{"compound": "Y2Ga8Al", "space_group": "P4/mmm", "method": "DFT (r2SCAN)", "spectral extent of optical hyperbolicity [eV]": 0.00, "average interband ε₂ between 800 and 2500 nm": 71}
{"compound": "Y2NiPt2", "space_group": "Immm", "method": "DFT (r2SCAN)", "spectral extent of optical hyperbolicity [eV]": 0.00, "average interband ε₂ between 800 and 2500 nm": 32}
{"compound": "YHfPd4Al2", "space_group": "P-6m2", "method": "DFT (r2SCAN)", "spectral extent of optical hyperbolicity [eV]": 0.00, "average interband ε₂ between 800 and 2500 nm": 26}
{"compound": "Ca2PdAg6", "space_group": "C2/m", "method": "DFT (r2SCAN)", "spectral extent of optical hyperbolicity [eV]": 0.00, "average interband ε₂ between 800 and 2500 nm": 36}